When orthorhombic Ru6Co6CuNi3 in Fmm2, No. 42 is calculated with PBEsol, the N(E) within ~0.4 eV of EF is 1.288 states/eV per atom, the spin polarisation near the Fermi level is -12.30 % and the largest atomic spin magnetic moment is 1.432 μB.